r2SCAN meta-GGA gives spinel CdGa2O4 in Fd-3m a net magnetic moment of 0.00 μB/atom.

r2SCAN meta-GGA predicts that SnSc8BaSb2Te7 in P2/m, No. 10 has a net magnetic moment of 0.00 μB/atom.